First-principles data

compound	symmetry	case	theory	remark	result
Sn3Ge3Si4	Cm	neutral Sn vacancy (next to 3 Ge and 1 Si), 30-atom cell	DFT-r2SCAN	doubtful: the moment doesn't fit the electron count, so bands are partly filled on this k-mesh	net spin moment of the cell 0.672 μB; largest spin moment on one atom 0.043 μB
In5GaPAs5	P3m1	neutral As vacancy (site 3 of 5), 36-atom cell	DFT-r2SCAN	doubtful: the moment doesn't fit the electron count, so bands are partly filled on this k-mesh	net spin moment of the cell 0.875 μB; largest spin moment on one atom 0.097 μB
double perovskite Ba2YTaO6	No. 225	substitutional molybdenum on the tantalum site, 1 in every 4 substituted	DFT-PBE	doubtful	net spin moment of the cell 0.998 μB; largest spin moment on one atom 0.732 μB
trigonal GaAlN2	No. 156	substitutional carbon on the nitrogen site (site 5 of 6), 5.56% C doping	DFT-PBE	doubtful	net spin moment of the cell 1 μB
rhombohedral Cd6Se5Te	No. 146	substitutional copper on the cadmium site (site 3 of 4), 1 in every 12 substituted	DFT (LDA)	doubtful	net spin moment of the cell 0.416 μB; largest spin moment on one atom 0.093 μB
M'-YTaO4	P2/c	neutral H interstitial, 24-atom cell	RPBE	doubtful	net spin moment of the cell 1 μB
monoclinic BaSrTi2O6	No. 8	substitutional iron on the titanium site (site 1 of 2), 1 in every 6 substituted	DFT-PBEsol	-	net spin moment of the cell 2 μB; largest spin moment on one atom 1.659 μB
trigonal SnSSe	No. 156	substitutional nitrogen on the sulfur site (site 1 of 2), 1 in every 8 substituted	PBE+D3(BJ)	-	net spin moment of the cell 0.975 μB; largest spin moment on one atom 0.380 μB
rhombohedral ScIn2AlO6	No. 146	neutral indium monovacancy (site 1 of 2), 40-atom supercell	DFT-PBEsol	-	net spin moment of the cell 2.999 μB; largest spin moment on one atom 0.422 μB
BN	Cmc21	Si substituting for N, under +1.6% of biaxial strain in the (11-20) plane, 1 in 16	PBE+D3(BJ)	-	net spin moment of the cell 0.998 μB; largest spin moment on one atom 0.196 μB
HfGeO4	I41/a	Al substituting for Ge, 25% Al	DFT-PBE	-	net spin moment of the cell 1 μB; largest spin moment on one atom 0.104 μB
rhombohedral MgB2TiO6	No. 148	neutral antisite titanium on the magnesium sublattice, 40-atom supercell	TPSS	-	net spin moment of the cell 2 μB; largest spin moment on one atom 0.792 μB
rhombohedral NaLiTaNbO6	No. 146	neutral tantalum monovacancy, 40-atom supercell	DFT-PBEsol	-	net spin moment of the cell 5 μB; largest spin moment on one atom 0.870 μB
hexagonal WMo3S8	No. 187	neutral molybdenum monovacancy (site 1 of 2), 48-atom supercell	DFT (LDA)	doubtful: the moment doesn't fit the electron count, so bands are partly filled on this k-mesh	net spin moment of the cell 1.791 μB; largest spin moment on one atom 0.234 μB
tetragonal Cd2MgZnTe4	No. 82	substitutional gold on the cadmium site (site 2 of 2), 1 in every 8 substituted	rev-vdW-DF2	doubtful	net spin moment of the cell 0.178 μB; largest spin moment on one atom 0.028 μB
hexagonal Sr3SeTe2	No. 187	neutral strontium monovacancy (next to 6 Te), 24-atom supercell	DFT-PBEsol	doubtful: the moment doesn't fit the electron count, so bands are partly filled on this k-mesh	net spin moment of the cell 0.555 μB; largest spin moment on one atom 0.041 μB
trigonal YInAlN3	No. 156	substitutional titanium on the aluminum site, 1 in every 9 substituted	DFT-r2SCAN	doubtful	net spin moment of the cell 1 μB; largest spin moment on one atom 0.563 μB
MgCdZnO3	P21	neutral Mg vacancy, 24-atom cell	DFT-PBEsol	-	net spin moment of the cell 2 μB; largest spin moment on one atom 0.385 μB
cubic antiperovskite Na3OCl	-	neutral chlorine monovacancy, 40-atom supercell	DFT-PBE	doubtful: the moment doesn't fit the electron count, so bands are partly filled on this k-mesh	net spin moment of the cell 0.750 μB; largest spin moment on one atom 0.049 μB
3C-SiC	-	substitutional indium on the silicon site, 1 in every 27 substituted	DFT-HSE06	doubtful	net spin moment of the cell 1 μB
tetragonal Ca2ZnP2	No. 139	substitutional sodium on the calcium site, 1 in every 10 substituted	DFT (LDA)	doubtful	net spin moment of the cell 0.000 μB; largest spin moment on one atom 0.000 μB
monoclinic Pb2SeTe	No. 6	neutral antisite lead on the tellurium sublattice (site 3 of 3), 24-atom supercell	DFT-PBE	doubtful: the moment doesn't fit the electron count, so bands are partly filled on this k-mesh	net spin moment of the cell 1.357 μB; largest spin moment on one atom 0.235 μB
trigonal TiSiC2	No. 156	substitutional vanadium on the silicon site (site 2 of 2), +2% biaxial strain in the (0001) plane (indexed on the ordered cell), 25% V doping	DFT (LDA)	doubtful: the moment doesn't fit the electron count, so bands are partly filled on this k-mesh	net spin moment of the cell 0.732 μB; largest spin moment on one atom 0.370 μB
diamond (C)	-	boron substitutional, 1 in every 54 substituted	AM05	doubtful	net spin moment of the cell 0.031 μB; largest spin moment on one atom 0.002 μB
tetragonal Al3P2As	No. 119	substitutional titanium on the aluminum site (next to 4 P), 1 in every 15 substituted	DFT (LDA)	-	net spin moment of the cell 1 μB; largest spin moment on one atom 0.597 μB
trigonal GaAl2PAs2	No. 156	neutral gallium monovacancy, 24-atom supercell	DFT-PBEsol	doubtful: the moment doesn't fit the electron count, so bands are partly filled on this k-mesh	net spin moment of the cell 0.536 μB; largest spin moment on one atom 0.115 μB
rock-salt PbTe	Fm-3m	neutral Pb vacancy, 32-atom cell	DFT-HSE06	-	net spin moment of the cell 2 μB; largest spin moment on one atom 0.076 μB
CdI2	-	Al substituting for Cd in a sheet, under +2.25% of biaxial strain in its plane, 25% Al	DFT-PBE	doubtful	net spin moment of the cell 0.078 μB; largest spin moment on one atom 0.021 μB
trigonal Ga4SeS3	No. 156	substitutional chlorine on the sulfur site (site 2 of 3), 1 in every 12 substituted	PBE+D3(BJ)	doubtful: the moment doesn't fit the electron count, so bands are partly filled on this k-mesh	net spin moment of the cell 0.669 μB; largest spin moment on one atom 0.038 μB
trigonal In5AlAs6	No. 156	substitutional lead on the indium site (site 1 of 5), 1 in every 15 substituted	DFT (LDA)	doubtful	net spin moment of the cell 0.268 μB; largest spin moment on one atom 0.028 μB
InGaAlN3	Cm	Cd substituting for In (site 2 of 2), 1 in 6	DFT-PBE	-	net spin moment of the cell 0.944 μB; largest spin moment on one atom 0.205 μB
tetragonal Ba3ZrHf2O9	No. 123	substitutional gallium on the hafnium site, 1 in every 4 substituted	DFT (LDA)	doubtful	net spin moment of the cell 0.075 μB; largest spin moment on one atom 0.007 μB